Calculations on Cu at the coincidence interface of Ru(0001) with Ti(0001) (most stable site, one solute atom per 1.01 nm², matched at 16:13 surface cells, rotated by 13.9°, Ti strained by 2.2% and 2.2%) with DFT (r2SCAN) (remark: an idealized interface, with no sites tried inside the Ti) yield a distance from the Cu solute to the nearest Ti atom of 2.39 angstrom, a distance from the Cu solute to the nearest Ru atom of 2.52 angstrom, a Hirshfeld magnetic moment on the Cu solute atom of 0.00 μB and a V_Vor(Cu solute) of 13.5 Å^3.